When ZrCp(NMe2)3 adsorbed on AlN(0001), with NH2 on three in four of the top Al atoms and NH3 on the rest (adsorbed as the whole molecule, 1.00 per square nanometre) is calculated with r²SCAN+rVV10 (remark: the slab has an unscreened polarization field), the adsorption-induced deformation energy of the surface is 0.02 eV, the ΔE_def of the adsorbate is 0.13 eV, the interaction energy between the distorted adsorbate and distorted surface is -0.89 eV and the nonlocal dispersion contribution to the adsorption energy is -0.66 eV.

When Bi single atom on a free-standing 1H-TaS2 monolayer with a single O-for-S substitution in the top S layer is calculated with RPBE on rev-vdW-DF2 geometries (remark: not checked against measurements), the crossing barrier from the upper face to the lower face, with the landed adatom as initial state is 4.71 eV and the bottom-to-top penetration barrier (Eb) from the as-landed adsorbed state is 4.88 eV.